Simulation summary

We ran r2SCAN on P substituting for Te (next to 2 Mn and 2 Zn) in MnNiZn2Te4 (Pmm2) (under +2% of biaxial strain in the (001) plane ({001} on the underlying tetragonal axes), 25% P) (remark: doubtful: the moment doesn't fit the electron count, so bands are partly filled on this k-mesh) and found that its total magnetic moment per cell is 5.024 μ_B and its largest on-site spin moment is 3.879 μ_B.